DFT results

the aqueous equilibrium [Pb(H2O)6]²⁺ + HPO4²⁻ ⇌ [Pb(HPO4)(H2O)3] + 3 H2O, ligand, in any protonation state: phosphate
functional: ωB97M-V/SMD//B3LYP-D4 with no outer waters
remark: this method missed its lab check; the method's mean absolute error on like measurements is 8.1 log units
decadic logarithm of the complexation constant at 25 °C: 15.4
standard molar Gibbs energy of reaction at 25 °C: -87.7 kJ/mol

[Co(H$_{2}$O)$_{6}$]³⁺(aq) + C$_{2}$O$_{4}$²⁻(aq) ⇌ [Co(C$_{2}$O$_{4}$)(H$_{2}$O)$_{4}$]⁺(aq) + 2 H$_{2}$O, ligand, in any protonation state: oxalate
functional: PBE0-D3(BJ)/SMD//B3LYP-D4 with no outer waters
remark: the same calculation in ωB97M-V/SMD missed its lab check; the method's mean absolute error on like measurements is 8.8 log units
decadic logarithm of the complexation constant at 25 °C: 30.6

[Cu(H$_{2}$O)$_{4}$]⁺(aq) + C$_{6}$H$_{5}$N$_{3}$(aq) ⇌ [Cu(C$_{6}$H$_{5}$N$_{3}$)(H$_{2}$O)$_{2}$]⁺(aq) + 2 H$_{2}$O, ligand, in any protonation state: benzotriazole
functional: ωB97M-V/SMD//B3LYP-D4 with 12 explicit outer waters plus a DLPNO-CCSD(T) correction found without them
remark: the same calculation in ωB97M-V/SMD missed its lab check; the method's mean absolute error on like measurements is 2.3 log units
decadic logarithm of the complexation constant at 25 °C: 6.2

the aqueous equilibrium [Ni(H2O)6]²⁺ + C2H2O2S²⁻ ⇌ [Ni(C2H2O2S)(H2O)4] + 2 H2O, ligand, in any protonation state: thioglycolate
functional: PBE0-D3(BJ)/SMD//B3LYP-D4 with 12 explicit outer waters
remark: the same calculation in ωB97M-V/SMD missed its lab check; the method's mean absolute error on like measurements is 2.2 log units
decadic logarithm of the complexation constant at 25 °C: 9.1

aqueous equilibrium [Hf(H2O)8]⁴⁺ + Cl⁻ ⇌ [HfCl(H2O)7]³⁺ + H2O
functional: ωB97M-V/C-PCM//B3LYP-D4 with no outer waters
remark: the same calculation in ωB97M-V/SMD missed its lab check
decadic logarithm of the complexation constant at 25 °C: 11.6

the aqueous equilibrium [Co(H2O)6]³⁺ + C5H7O2⁻ ⇌ [Co(C5H7O2)(H2O)4]²⁺ + 2 H2O, ligand, in any protonation state: acetylacetonate
functional: ωB97M-V/C-PCM//B3LYP-D4 with no outer waters
remark: the same calculation in ωB97M-V/SMD missed its lab check; a ligand is largely a radical, so the oxidation state is only formal
decadic logarithm of the complexation constant at 25 °C: 50.5

[Ni(H$_{2}$O)$_{6}$]²⁺ + C$_{2}$H$_{3}$N$_{3}$ ⇌ [Ni(C$_{2}$H$_{3}$N$_{3}$)(H$_{2}$O)$_{5}$]²⁺ + H$_{2}$O in water, ligand, in any protonation state: 1,2,3-triazole
functional: r2SCAN-D4/SMD//B3LYP-D4 with no outer waters
remark: the same calculation in ωB97M-V/SMD missed its lab check; the method's mean absolute error on like measurements is 8.8 log units; a structure keeps a stray imaginary mode
decadic logarithm of the complexation constant at 25 °C: 2.6

the aqueous equilibrium [Cd(H2O)7]²⁺ + CH2N5⁻ ⇌ [Cd(CH2N5)(H2O)5]⁺ + 2 H2O, ligand, in any protonation state: 5-aminotetrazolate
functional: PBE0-D3(BJ)/SMD//B3LYP-D4 with no outer waters
remark: the same calculation in ωB97M-V/SMD missed its lab check; the method's mean absolute error on like measurements is 8.8 log units
decadic logarithm of the complexation constant at 25 °C: 7.0

the aqueous equilibrium [Pt(H2O)4]²⁺ + SO4²⁻ ⇌ [Pt(SO4)(H2O)3] + H2O, ligand, in any protonation state: sulfate
functional: ωB97M-V/C-PCM//B3LYP-D4 with no outer waters
remark: the same calculation in ωB97M-V/SMD missed its lab check
decadic logarithm of the complexation constant at 25 °C: 25.0

[Al(H$_{2}$O)$_{6}$]³⁺(aq) + C$_{3}$H$_{2}$O$_{4}$²⁻(aq) ⇌ [Al(C$_{3}$H$_{2}$O$_{4}$)(H$_{2}$O)$_{4}$]⁺(aq) + 2 H$_{2}$O, ligand, in any protonation state: malonate
functional: DLPNO-CCSD(T)/CBS//B3LYP-D4 plus ωB97M-V/SMD solvation with no outer waters
remark: the same calculation in ωB97M-V/SMD missed its lab check; the method's mean absolute error on like measurements is 9.5 log units
decadic logarithm of the complexation constant at 25 °C: 27.0

the aqueous equilibrium [Cu(H2O)4]⁺ + C2H3O2⁻ ⇌ [Cu(C2H3O2)(H2O)] + 3 H2O, ligand, in any protonation state: acetate
functional: PBE0-D3(BJ)/SMD//B3LYP-D4 with 12 explicit outer waters
remark: the same calculation in ωB97M-V/SMD missed its lab check; the method's mean absolute error on like measurements is 2.2 log units
decadic logarithm of the complexation constant at 25 °C: 2.6

[Ga(NH$_{3}$)$_{4}$(H$_{2}$O)$_{2}$]³⁺ + NH$_{3}$ ⇌ [Ga(NH$_{3}$)$_{5}$(H$_{2}$O)]³⁺ + H$_{2}$O in water
functional: DLPNO-CCSD(T)/CBS//B3LYP-D4 plus ωB97M-V/SMD solvation with no outer waters
remark: the same calculation in ωB97M-V/SMD missed its lab check; the method's mean absolute error on like measurements is 9.5 log units
decadic logarithm of the complexation constant at 25 °C: 5.4

substitution of F⁻ for H$_{2}$O in [MnF$_{2}$(H$_{2}$O)$_{4}$]⁺ to form [MnF$_{3}$(H$_{2}$O)$_{3}$] in aqueous solution
functional: PBE0-D3(BJ)/SMD//B3LYP-D4 with 12 explicit outer waters
remark: the same calculation in ωB97M-V/SMD missed its lab check; the method's mean absolute error on like measurements is 2.2 log units
decadic logarithm of the complexation constant at 25 °C: 2.4

aqueous equilibrium [Zn(H2O)6]²⁺ + P2O7⁴⁻ ⇌ [Zn(P2O7)(H2O)4]²⁻ + 2 H2O, ligand, in any protonation state: pyrophosphate
functional: PBE0-D3(BJ)/SMD//B3LYP-D4 with no outer waters
remark: the same calculation in ωB97M-V/SMD missed its lab check; the method's mean absolute error on like measurements is 8.8 log units
decadic logarithm of the complexation constant at 25 °C: 28.5

the aqueous equilibrium [MnCl(H2O)5]⁺ + Cl⁻ ⇌ [MnCl2(H2O)4] + H2O
functional: LC-ωPBE-D3(BJ)/SMD//B3LYP-D4 with no outer waters
remark: the same calculation in ωB97M-V/SMD missed its lab check; the method's mean absolute error on like measurements is 8.8 log units
decadic logarithm of the complexation constant at 25 °C: 6.3

replacement of H$_{2}$O in [AuCl(H$_{2}$O)] by Cl⁻ to form [AuCl$_{2}$]⁻ in aqueous solution
functional: ωB97M-V/SMD//B3LYP-D4 with no outer waters
remark: this method missed its lab check; the method's mean absolute error on like measurements is 8.1 log units
decadic logarithm of the complexation constant at 25 °C: 14.1
standard molar Gibbs energy of reaction at 25 °C: -80.6 kJ/mol